DFT results

## tetragonal Sn2AgMgSr (I-4m2), -3% uniaxial strain along [001]
r2SCAN results
remark: doubtful
E_strained − E_unstrained: 6.449 meV per atom

## wurtsalt ZrZnN2, +3% biaxial strain in the (0001) plane
SCAN results
E_strained − E_unstrained: 29.52 meV per atom
avg. in-plane stress (+ = tension): 12.27 GPa

## hexagonal ZnO (P63mc), +1% biaxial strain in the (11-20) plane
PBEsol results
E_strained − E_unstrained: 1.395 meV per atom
avg. in-plane stress (+ = tension): 1.922 GPa

## high-pressure clinoenstatite (MgSiO3) (C2/c), -0.75% biaxial strain in the (001) plane
AM05 results
E_strained − E_unstrained: 0.970 meV per atom
avg. in-plane stress (+ = tension): -1.673 GPa

## tetragonal SnHgAg2S4 (I-42m), +1% uniaxial strain along [001], other dimensions held
PBEsol results
E_strained − E_unstrained: 0.556 meV per atom
uniaxial stress σ (positive in tension): 0.741 GPa

## H4NF (P-43m), +4.5% shear strain between [110] and [001]
PBEsol results
E_strained − E_unstrained: 0.750 meV per atom
shearing stress: 0.947 GPa

## GeSi2 (P-3m1), -3% biaxial strain in the (0001) plane
PBEsol results
E_strained − E_unstrained: 25.63 meV per atom
avg. in-plane stress (+ = tension): -6.800 GPa

## monoclinic SnLiCsBr4Cl2 (C2), -3% biaxial strain in the (001) plane, other dimensions held
r2SCAN results
E_strained − E_unstrained: 6.850 meV per atom
avg. in-plane stress (+ = tension): -1.099 GPa

## trigonal Mg2STe (P3m1), +1.5% biaxial strain in the (0001) plane
PBEsol results
E_strained − E_unstrained: 2.595 meV per atom
avg. in-plane stress (+ = tension): 0.996 GPa

## LaAuSe2 (C2/m), -3% biaxial strain in the (001) plane, other dimensions held
SevenNet-0 (machine-learned potential) results
E_strained − E_unstrained: 14.51 meV per atom
avg. in-plane stress (+ = tension): -2.656 GPa

## half-Heusler FeTaSb, +0.8% biaxial strain in the (111) plane
r2SCAN+rVV10 results
E_strained − E_unstrained: 2.153 meV per atom
avg. in-plane stress (+ = tension): 2.504 GPa

## trigonal Al2InP3 (P3m1), +1% biaxial strain in the (0001) plane
PET-MAD-S 1.6 (machine-learned potential) results
E_strained − E_unstrained: 2.148 meV per atom
avg. in-plane stress (+ = tension): 1.547 GPa

## Ca2HgF6 (Immm), -2.4% biaxial strain in the (001) plane
r2SCAN results
E_strained − E_unstrained: 7.237 meV per atom
avg. in-plane stress (+ = tension): -3.641 GPa

## orthorhombic NbInO4 (Pnc2), -2.4% biaxial strain in the (001) plane
r2SCAN results
E_strained − E_unstrained: 13.00 meV per atom
avg. in-plane stress (+ = tension): -7.127 GPa

## rhombohedral Si3Ge7 (R3m), -2% biaxial strain in the (0001) plane
r2SCAN+SOC results
E_strained − E_unstrained: 11.31 meV per atom
avg. in-plane stress (+ = tension): -4.281 GPa

## tetragonal SnZnCdSe4 (I-4), +2% biaxial strain in the (001) plane, other dimensions held
PBEsol+D3(BJ) results
E_strained − E_unstrained: 5.080 meV per atom
avg. in-plane stress (+ = tension): 1.563 GPa

## smithsonite (ZnCO3) (R-3c), -3% biaxial strain in the (11-20) plane
r2SCAN results
E_strained − E_unstrained: 12.78 meV per atom
avg. in-plane stress (+ = tension): -7.655 GPa

## rhombohedral PtNa2I6 (R-3), +3% uniaxial strain along [11-20], other dimensions held
r2SCAN+D3(BJ) results
E_strained − E_unstrained: 2.700 meV per atom
uniaxial stress σ (positive in tension): 0.797 GPa

## w-BN (P63mc), +2.25% shear strain between [11-20] and [1-100]
non-SCC DFTB (tight binding) results
E_strained − E_unstrained: 3.117 meV per atom
shearing stress: 6.964 GPa

## monoclinic Sn2GeSi (C2), +2.4% uniaxial strain along [100]
PET-OMat-S (machine-learned potential) results
E_strained − E_unstrained: 3.915 meV per atom
uniaxial stress σ (positive in tension): 1.794 GPa

## ZnPt2In (Pmm2), +1% biaxial strain in the (010) plane, other dimensions held
MACE-MPA-0 (machine-learned potential) results
E_strained − E_unstrained: 3.019 meV per atom
avg. in-plane stress (+ = tension): 2.826 GPa

## Cd4SSeTe2 (R3m), +1% biaxial strain in the (0001) plane
r2SCAN results
E_strained − E_unstrained: 1.501 meV per atom
avg. in-plane stress (+ = tension): 0.769 GPa

## BiIn2SbTe6 (Cm), +2.25% shear strain between [100] and [010]
HSE06+D3(BJ) results
E_strained − E_unstrained: 0.712 meV per atom
shearing stress: 0.331 GPa

## LiCuSc2Se4 (I-42m), +1.8% shear strain between [100] and [001]
r2SCAN results
E_strained − E_unstrained: 0.383 meV per atom
shearing stress: 0.268 GPa

## Ca2AuBi (Fm-3m), -2.25% biaxial strain in the (001) plane, other dimensions held
r2SCAN results
E_strained − E_unstrained: 10.72 meV per atom
avg. in-plane stress (+ = tension): -2.942 GPa

## orthorhombic Rh6AlHf2Sc3 (Immm), -1.2% biaxial strain in the (010) plane
MACE-MPA-0 (machine-learned potential) results
E_strained − E_unstrained: 2.397 meV per atom
avg. in-plane stress (+ = tension): -1.913 GPa

## monoclinic PtSn2S4Se2 (C2/m), +1% biaxial strain in the (100) plane, other dimensions held
rev-vdW-DF2 results
E_strained − E_unstrained: 1.684 meV per atom
avg. in-plane stress (+ = tension): 1.151 GPa

## rhombohedral In2PAs (R3m), +3% biaxial strain in the (0001) plane
r2SCAN results
E_strained − E_unstrained: 18.98 meV per atom
avg. in-plane stress (+ = tension): 3.567 GPa

## greenockite (CdS), -2.25% uniaxial strain along [1-100]
PET-OMAD-S (machine-learned potential) results
E_strained − E_unstrained: 1.827 meV per atom
uniaxial stress σ (positive in tension): -1.029 GPa

## Zr2TiPt3GeSi2 (Imm2), +2.25% shear strain between [010] and [001]
SevenNet-l3i5 (machine-learned potential) results
E_strained − E_unstrained: 1.167 meV per atom
shearing stress: 0.874 GPa

## tetragonal Al4NPAs2 (P-42m), +1% biaxial strain in the (001) plane
MS2 results
E_strained − E_unstrained: 1.709 meV per atom
avg. in-plane stress (+ = tension): 1.608 GPa

## trigonal Be5MgS2Te4 (P3m1), +3% uniaxial strain along [0001], other dimensions held
PBEsol results
E_strained − E_unstrained: 7.851 meV per atom
uniaxial stress σ (positive in tension): 3.920 GPa